PBEsol + Landauer transport run on [1-100]-tilt symmetric grain boundary on (22-41) in hcp-Ru (remark: the same calculation in r2SCAN missed its lab check) finished: resistance-area product = 0.449 fΩ m², electron reflection coefficient R (mean) = 40.3 %, areal Landauer conductance = 0.8968 ×10¹⁵ S/m²
r2SCAN + Landauer transport run on the asymmetric 27.8° grain boundary (2 -8 7)/(-10 4 1) (Σ13) in fcc Al (remark: this method missed its lab check) finished: resistance-area product = 0.376 fΩ m², mean electron reflectance with the (2 -8 7) grain as the incident side = 33.4 %, mean electron reflectance with the (-10 4 1) grain as the incident side = 35.6 %, areal Landauer conductance = 0.9175 ×10¹⁵ S/m²
r2SCAN + Landauer transport run on asymmetric 87° grain boundary (1 -1 4)/(-1 1 -1) in L10 TiAl (remark: this method missed its lab check on pure metals' clean boundaries; a form of nearly equal energy has another resistance; without spin, though a magnetic state lies lower; its electronic or magnetic state is unsure) finished: resistance-area product = 1.76 fΩ m², mean electron reflectance with the (1 -1 4) grain as the incident side = 56.7 %, mean electron reflectance with the (-1 1 -1) grain as the incident side = 61.0 %, areal Landauer conductance = 0.3339 ×10¹⁵ S/m²
r2SCAN + Landauer transport run on (10-11)[1-210] symmetric tilt grain boundary in AlB2-type TiB2 (remark: this method missed its lab check on pure metals' clean boundaries) finished: resistance-area product = 1.87 fΩ m², electron reflection coefficient R (mean) = 38.3 %, areal Landauer conductance = 0.2046 ×10¹⁵ S/m²
PBEsol + Landauer transport run on hcp Ru(0001) / δ-Ni2Si(010) junction, listed from the bottom up, matched at 11:2 surface cells, strained by up to 1.8%, each crystal's close-packed rows turned from the last one's by 1° (remark: the same calculation in r2SCAN missed its lab check on sharp joins of pure metals; an idealized interface) finished: resistance-area product = 1.50 fΩ m², mean electron reflection probability for incidence from the lower Ru = 76.6 %, ⟨R⟩ from the top Ni2Si side = 41.4 %, areal Landauer conductance = 0.3945 ×10¹⁵ S/m²
LAK + Landauer transport run on the Ti-terminated rock-salt TiN(111) / L12 Al3Sc(111) junction, listed from the bottom up, matched at 4:1 surface cells, strained by up to 1.8%, close-packed rows parallel (remark: the same calculation in r2SCAN missed its lab check on sharp joins of pure metals; an idealized interface) finished: resistance-area product = 3.02 fΩ m², average electron backscattering probability at the interface for incidence from the lower TiN = 82.5 %, ⟨R⟩ from the top Al3Sc side = 57.5 %, areal Landauer conductance = 0.2316 ×10¹⁵ S/m²
r2SCAN + Landauer transport run on (411) twin interface in C11b MoSi2 (remark: this method missed its lab check on pure metals' clean boundaries; may not be converged; sensitive to the cell, as the crystal has few channels) finished: resistance-area product = 36.9 fΩ m², electron reflection coefficient R (mean) = 80.8 %, areal Landauer conductance = 0.02188 ×10¹⁵ S/m²
PBEsol + Landauer transport run on asymmetrical tilt grain boundary Σ3 (55-1)/(117), rotation axis [1-10], in fcc Au (remark: the same calculation in r2SCAN missed its lab check) finished: resistance-area product = 0.177 fΩ m², mean electron reflectance with the (55-1) grain as the incident side = 14.5 %, mean electron reflectance with the (117) grain as the incident side = 12.5 %, areal Landauer conductance = 0.7656 ×10¹⁵ S/m²
PBEsol + Landauer transport run on the Al-terminated θ-CuAl2(110) / 7 atomic planes of Ta-terminated rock-salt TaN(111) / Al-terminated θ-CuAl2(110) junction, listed from the bottom up, matched at 3:7:3 surface cells, strained by up to 2.1%, each crystal's close-packed rows turned from the last one's by 17° then 17° (remark: the same calculation in r2SCAN missed its lab check on sharp joins of pure metals; an idealized interface; may not be converged; a lower structure may exist) finished: resistance-area product = 3.31 fΩ m², electron reflection coefficient R (mean) = 75.2 %, areal Landauer conductance = 0.2270 ×10¹⁵ S/m²
LAK + Landauer transport run on Σ39 (111) twist grain boundary in fcc Ir (remark: the same calculation in r2SCAN missed its lab check) finished: resistance-area product = 0.443 fΩ m², electron reflection coefficient R (mean) = 45.2 %, areal Landauer conductance = 1.019 ×10¹⁵ S/m²
LAK + Landauer transport run on Σ3(55-4)/(-1-18)[1-10] asymmetric tilt GB in bcc Nb (remark: the same calculation in r2SCAN missed its lab check) finished: resistance-area product = 0.487 fΩ m², mean electron reflectance with the (55-4) grain as the incident side = 47.0 %, mean electron reflectance with the (-1-18) grain as the incident side = 48.5 %, areal Landauer conductance = 0.9802 ×10¹⁵ S/m²
r2SCAN + Landauer transport run on Σ21 (4-21)[11-2] symmetric tilt grain boundary in rock-salt TaC (remark: this method missed its lab check on pure metals' clean boundaries; may not be converged) finished: resistance-area product = 1.82 fΩ m², electron reflection coefficient R (mean) = 66.3 %, areal Landauer conductance = 0.3639 ×10¹⁵ S/m²
r2SCAN + Landauer transport run on the Σ5 (001) twist grain boundary in rock-salt TiN (remark: this method missed its lab check on pure metals' clean boundaries; may not be converged) finished: resistance-area product = 1.22 fΩ m², electron reflection coefficient R (mean) = 57.8 %, areal Landauer conductance = 0.4753 ×10¹⁵ S/m²
LAK + Landauer transport run on 78.6°/[110] asymmetric tilt boundary joining the (0 0 1) plane of one grain to the (-7 7 2) plane of the other in CsCl-type RuAl (remark: the same calculation in r2SCAN missed its lab check on pure metals' clean boundaries; a form of nearly equal energy has another resistance) finished: resistance-area product = 1.59 fΩ m², mean electron reflectance with the (0 0 1) grain as the incident side = 66.3 %, mean electron reflectance with the (-7 7 2) grain as the incident side = 68.8 %, areal Landauer conductance = 0.4248 ×10¹⁵ S/m²
r2SCAN + Landauer transport run on twin boundary in TaN (WC-type, twin plane (32-51)) (remark: this method missed its lab check on pure metals' clean boundaries; sensitive to the cell, as the crystal has few channels) finished: resistance-area product = 147 fΩ m², electron reflection coefficient R (mean) = 83.5 %, areal Landauer conductance = 0.005692 ×10¹⁵ S/m²
PBEsol + Landauer transport run on hcp Ru(0001) / 7.2 O atoms per nm² / CsCl-type RuAl(110) junction, listed from the bottom up, matched at 15:8 surface cells, strained by up to 2%, close-packed rows parallel (remark: the same calculation in r2SCAN missed its lab check on sharp joins of pure metals; an idealized interface; its magnetic state is unsure; a lower structure may exist) finished: resistance-area product = 1.61 fΩ m², mean electron reflection probability for incidence from the lower Ru = 73.5 %, ⟨R⟩ from the top RuAl side = 67.7 %, areal Landauer conductance = 0.4392 ×10¹⁵ S/m²